Computed values

compound  system  method  silicon–nitrogen separation along the bond to the leaving group [Å]  imaginary-mode frequency ν_i (magnitude) [cm-1]  internuclear distance of the nascent Si–O bond [Å]  entering group–reaction centre–leaving group angle [°]
first transition state in the aqueous cleavage of the Si-N bond of Si(NH2)3-NHSiH3 (a cluster model of silicon nitride) by H3PO4 with H3O⁺  3 further explicit waters, etchant at 1 mol/L, its parts already together, associative path; at this point: Si-O forms  B3LYP-D4/C-PCM  1.685  90  2.400  78